Simulation summary

5-layer stack of BN in Ab Bc Ab Bc Ab stacking, sites lettered from the bottom, anions in capitals | optB86b-vdW (remark: not checked against measurements; this method probably binds layers somewhat too strongly) | interlayer binding energy per interface 25.54 meV Å⁻²